Simulation summary

compound	space group	case	theory	remark	result
LaCuMg2S4	Cmcm	-	DFT (r2SCAN)	has imaginary modes; without LO-TO splitting	highest phonon wavenumber at q = 0 (without LO–TO splitting) 377 cm⁻¹
VC10N2H8F3	I222	-	r2SCAN+rVV10 and HSE06	-	optical dielectric constant 2.96; ionic dielectric constant 1.21; index of refraction (n) 1.72; birefringence 0.446; reflectivity below the band gap 0.070; α$_{el}$ 21.9 Å³ per formula unit
Sr$_{2}$Fe$_{2}$OS$_{2}$F$_{2}$	I4/mmm, tetragonal	-	r2SCAN and HSE06	-	band center of the strongest IR absorption 474 cm⁻¹; integrated molar absorption coefficient of the strongest IR band 1377 km/mol; ΣI_IR 4222 km/mol; highest LO frequency of the IR-active modes 544 cm⁻¹
AgZnAsO$_{4}$	I$\bar{4}$, tetragonal	p-type carriers	HSE06 with spin–orbit coupling	-	thermopower S with 1e+18 carriers/cm³ at 300 K 731 μV K⁻¹; thermopower S with 1e+19 carriers/cm³ at 300 K 533 μV K⁻¹; thermopower S with 1e+20 carriers/cm³ at 300 K 337 μV K⁻¹; thermopower S with 1e+21 carriers/cm³ at 300 K 150 μV K⁻¹